First-principles data

[r2SCAN ΔSCF on r2SCAN+rVV10 geometries] hydroxylated (-111) face of monoclinic-phase HfO2 bearing 2.3 terminal and 2.3 bridging OH groups per square nanometer, N atom (in C2CoNO3; bonded to O and Co) of the adsorbed product of the step Co(CO)3(NO) → Co(CO)2(NO)* + CO, surface coverage 0.76 nm⁻² (remark: its lab check passed, but had no case like this; the product may have lower forms; less sure, as electrons probably drifted into a level that the hole pulls down): N 1s binding energy (referenced to the vacuum level of the adsorbate-free surface, calibrated to one measured line) = 406.63 eV
[RPBE ΔSCF on r2SCAN+rVV10 geometries] Mo(110)-(2×1) with 0.5 ML of O in threefold hollow sites, N atom (bonded to 2 C and Si) of intact adsorbed SiH3(NMe2), surface coverage 0.89 nm⁻² (remark: its lab check passed, but had no case like this; at best metastable, as a reacted form is lower): binding energy of the N 1s photoemission line (zero at the Fermi level, calibrated using one measured line) = 398.71 eV
[HSE06 ΔSCF on r2SCAN+rVV10 geometries] OH-covered β-Ga2O3(010) (terminal hydroxyl density 5.8 nm⁻², bridging hydroxyl density 5.8 nm⁻²), N atom (in C6H18N3Zr; bonded to 2 C and Zr, and to Ga of the surface) of the adsorbed product of the step O-H* + Zr(NMe2)4 → O-Zr(NMe2)3* + HNMe2, surface coverage 0.73 nm⁻² (remark: its lab check passed, but had no case like this; the product may have lower forms): N 1s binding energy (referenced to the vacuum level of the adsorbate-free surface, calibrated to one measured line) = 402.72 eV
[PBEsol ΔSCF on r2SCAN geometries] TaN(001)/a-Al2O3/TaN(001) (+4.8 O/nm²), N atom (bonded to 5 Ta at 2.10 to 2.20 Å; 3.0 Å from the defect's centre; in the electrode's outer plane) at C on O's site (2.1 Å into the amorphous Al2O3 from the electrode's outer plane) in a stack (remark: atoms' shifts narrowly missed their lab check; one small model of the interface; the stack has a lower, rebuilt form): N 1s CEBE (zero at E_F, scale calibrated to one measured line) = 397.89 eV, N 1s core-level shift (CLS) referenced to the mean binding energy within the electrode in the absence of the defect = -0.53 eV, initial-state component of the N 1s binding-energy shift, referenced to the average peak position inside the electrode in the defect-free structure = -0.53 eV, final-state contribution to the N 1s core-level shift relative to the mean line inside the electrode without the defect = 0.00 eV
[r2SCAN ΔSCF on r2SCAN+rVV10 geometries] α-cristobalite SiO2(101) with 4.9 single silanols per nm², N atom (in C8H24N4O3Ta; bonded to 2 C and Ta; accepting an H bond from O; N-C 1.46 Å, N-Ta 1.99 Å) of the adsorbed product of the step O-Ta(NMe2)4* + O3 → O-Ta(NMe2)3(NMeCH2-OOOH)* (earlier: Ta(NMe2)5 binds at O-H and loses NMe2 as HNMe2), coverage 0.61 per nm² (remark: its lab check passed, but had no case like this; the product may have lower forms): N 1s binding energy (referenced to the vacuum level of the adsorbate-free surface, calibrated to one measured line) = 404.10 eV
[r2SCAN ΔSCF on r2SCAN+rVV10 geometries] hydroxylated anatase TiO2(001) surface (4.7 terminal OH/nm²), N atom (in H3N2; bonded to H and N, and to Ti of the surface; accepting an H bond from O) of the adsorbed product of the step OH* + N2H4 → NHNH2* + H2O, surface coverage 0.78 nm⁻² (remark: the real surface's full reconstruction is left out; the product may have lower forms): N 1s binding energy (referenced to the vacuum level of the adsorbate-free surface, calibrated to one measured line) = 404.76 eV
[r2SCAN ΔSCF on r2SCAN+rVV10 geometries] bare cubic TaN(100), distorted, N atom (bonded to 2 C and Zr, and to Ta of the surface; N-C 1.47 to 1.48 Å, N-Zr 2.33 Å, N-surface Ta 2.33 Å; one of 2 alike) of intact adsorbed Zr(NEtMe)4, coverage 0.65 per nm² (remark: its lab check passed, but had no case like this; the thin slab distorts; the surface is metastable, as it has a lower form; the slab is probably too thin, so it may be 0.4 eV off; the hole is probably overscreened in this small cell): binding energy of the N 1s photoemission line (zero at the Fermi level, calibrated using one measured line) = 399.07 eV, ΔE_B(N 1s) relative to the substrate line = 0.65 eV, final-state contribution to the N 1s core-level shift relative to the substrate peak = 1.11 eV
[PBEsol ΔSCF on r2SCAN+rVV10 geometries] bare diamond(100), with symmetric dimers (2×1), N atom (in C8H23HfN4; bonded to 2 C and Hf; N-C 1.45 Å, N-Hf 2.03 Å) of reacted Hf(NMe2)4 (split into C8H23HfN4 (on C) and H (on C)), surface coverage 0.99 nm⁻² (remark: its lab check passed, but had no case like this; other products may be lower): N 1s binding energy (referenced to the vacuum level of the adsorbate-free surface, calibrated to one measured line) = 403.52 eV
[PBEsol ΔSCF on r2SCAN+rVV10 geometries] surface-hydroxylated m-ZrO2(-111) (4.5 OH_br/nm²), N atom (bonded to 2 H and N; donating an H bond to O) of intact adsorbed N2H4, surface coverage 0.75 nm⁻² (remark: its lab check passed, but had no case like this): N 1s binding energy (referenced to the vacuum level of the adsorbate-free surface, calibrated to one measured line) = 404.92 eV
[PBEsol ΔSCF on r2SCAN+rVV10 geometries] amorphous Al2O3 with 7.2 OH per nm², N atom (bonded to C and W; accepting an H bond from O) of intact adsorbed W(NtBu)2(NMe2)2, coverage 0.45 per nm² (remark: its lab check passed, but had no case like this; one small patch, and a learned potential made the glass; the surface is metastable, as it has a lower form; at best metastable, as a reacted form is lower): N 1s binding energy (referenced to the vacuum level of the adsorbate-free surface, calibrated to one measured line) = 402.48 eV
[r2SCAN ΔSCF on r2SCAN+rVV10 geometries] GaN (10-10) face with all top gallium sites singly occupied by OH and all top nitrogen sites singly occupied by hydrogen, N atom (in C8H25HfN4; bonded to H, 2 C and Hf) of reacted Hf(NMe2)4 (split into C6H18HfN3 (on O) and C2H7N (with H from the slab, with no bond to the surface)), surface coverage 1.01 nm⁻² (remark: its lab check passed, but had no case like this; other products may be lower): N 1s binding energy (referenced to the vacuum level of the adsorbate-free surface, calibrated to one measured line) = 404.46 eV, ΔE_B(N 1s) relative to the substrate line = 2.29 eV, N 1s BE shift from the substrate line (initial-state part only) = 0.52 eV, final-state contribution to the N 1s core-level shift relative to the substrate peak = 1.77 eV
[r2SCAN ΔSCF on r2SCAN+rVV10 geometries] bare Co(0001), N atom (in NH2; bonded to 2 H, and to 2 Co of the surface) of the adsorbed product of the step NH3 → NH2* + H* (NH3 dissociates at a bond to H), coverage 1.19 per nm² (remark: the product may have lower forms): binding energy of the N 1s photoemission line (zero at the Fermi level, calibrated using one measured line) = 397.60 eV